Calculated properties

Cu2TeSe (space group P4mm); r2SCAN+rVV10; spectral width of the transparent region above the lowest plasmon frequency 0.00 eV; width of the photon-energy range with indefinite permittivity 0.00 eV; C*ab 60; CIELAB lightness 79; redness (a*) 20; color coordinate b* 57
MgPdP (space group P-62m); DFT-r2SCAN; spectral width of the transparent region above the lowest plasmon frequency 0.00 eV; width of the photon-energy range with indefinite permittivity 0.00 eV; C*ab 15; CIELAB lightness 61; redness (a*) -8; color coordinate b* -12
Mg3Pt4Sb4 (space group P-43m); DFT-r2SCAN; spectral width of the transparent region above the lowest plasmon frequency 0.00 eV; width of the photon-energy range with indefinite permittivity 0.00 eV; C*ab 55; CIELAB lightness 82; redness (a*) 5; color coordinate b* 55
CaYSe2 (space group R-3m); DFT-r2SCAN; spectral width of the transparent region above the lowest plasmon frequency 1.55 eV; width of the photon-energy range with indefinite permittivity 0.06 eV; C*ab 28; CIELAB lightness 34; redness (a*) 28; color coordinate b* -4
RbK2Te3 (space group Cmcm); r2SCAN+rVV10; spectral width of the transparent region above the lowest plasmon frequency 0.00 eV; width of the photon-energy range with indefinite permittivity 2.79 eV; C*ab 0.00; CIELAB lightness 69; redness (a*) 0.00; color coordinate b* 0.00
CaTe3 (space group Im-3m); DFT-r2SCAN; spectral width of the transparent region above the lowest plasmon frequency 0.62 eV; width of the photon-energy range with indefinite permittivity 0.00 eV; C*ab 23; CIELAB lightness 96; redness (a*) -5; color coordinate b* 22
ZrCu2Cd (space group Fm-3m); DFT-r2SCAN; spectral width of the transparent region above the lowest plasmon frequency 0.40 eV; width of the photon-energy range with indefinite permittivity 0.00 eV; C*ab 6; CIELAB lightness 69; redness (a*) 3; color coordinate b* -5
MgAuIn (space group F-43m); DFT-r2SCAN; spectral width of the transparent region above the lowest plasmon frequency 0.00 eV; width of the photon-energy range with indefinite permittivity 0.00 eV; C*ab 42; CIELAB lightness 92; redness (a*) -11; color coordinate b* 41
2H-tantalum ditelluride; r2SCAN+rVV10; spectral width of the transparent region above the lowest plasmon frequency 0.00 eV; width of the photon-energy range with indefinite permittivity 0.11 eV; C*ab 5; CIELAB lightness 67; redness (a*) -5; color coordinate b* 1
LuTe2 (space group Immm); r2SCAN+rVV10; spectral width of the transparent region above the lowest plasmon frequency 0.00 eV; width of the photon-energy range with indefinite permittivity 1.63 eV; C*ab 13; CIELAB lightness 63; redness (a*) 10; color coordinate b* 8
Sr2TaTcO6 (space group Fm-3m); DFT-r2SCAN; spectral width of the transparent region above the lowest plasmon frequency 1.80 eV; width of the photon-energy range with indefinite permittivity 0.00 eV; C*ab 6; CIELAB lightness 41; redness (a*) -1; color coordinate b* -6
Pb3Ti2Br4 (space group P-3m1); DFT-r2SCAN; spectral width of the transparent region above the lowest plasmon frequency 0.00 eV; width of the photon-energy range with indefinite permittivity 0.26 eV; C*ab 2; CIELAB lightness 81; redness (a*) 1; color coordinate b* -2